Simulation summary

Q: What does LDA give for LaFe4P12 (Im-3) (+1.5% biaxial strain in the (001) plane)?
A: The strain energy is 7.588 meV/atom and the average in-plane stress (σxx + σyy)/2 (tensile > 0) is 5.777 GPa.